{"formula": "GaN", "case": "N-site Si, charge 0, spin 1/2, about C1 symmetry, nucleus: Ga with 4 N at 1.92 to 1.95 Å, 5.0 Å from the atom with the most spin", "xc": "HSE06", "CQ(⁶⁹Ga) [MHz]": -7.40, "EFG asymmetry parameter η": 0.41, "spin density integrated over the atom's Voronoi cell [electrons]": 0.006, "site-projected net spin of s character (PAW sphere) [electrons]": 0.001, "p-orbital spin population in the atom's PAW sphere [electrons]": 0.004, "d-orbital spin population in the atom's PAW sphere [electrons]": 0.002}